{"compound": "Ba2V2OSe2F2", "space_group": "I4/mmm, tetragonal", "method": "DFT-r2SCAN", "electron mass (in the ab plane) [m_e]": 0.40, "electron mass (along c) [m_e]": 1.1}
{"compound": "Dy2OS2", "space_group": "Pnma, orthorhombic", "method": "DFT-r2SCAN", "hole mass (along a) [m_e]": 0.79, "hole mass (along c) [m_e]": 2.5, "hole mass (along b) [m_e]": 2.9}